- monoclinic Si7C5 (space group Pm, #6): HISS near-Fermi-level density of states (DOS, window half-width ≈ 0.4 eV) 0.113 states/eV per atom
- Nb2W5C2N5 (space group P-6m2), Zr substituting for W (site 1 of 3), 6.67% Zr: DFT (PBEsol) near-Fermi-level density of states (DOS, window half-width ≈ 0.4 eV) 0.288 states/eV per atom
- RuPt7Al8 (space group Pm-3m): v2-sregTM (remark: doubtful) near-Fermi-level density of states (DOS, window half-width ≈ 0.4 eV) 0.397 states/eV per atom
- tetragonal Y2AgZn4Al3 (space group P-4m2, #115): DFT (PBEsol) (remark: doubtful) near-Fermi-level density of states (DOS, window half-width ≈ 0.4 eV) 0.390 states/eV per atom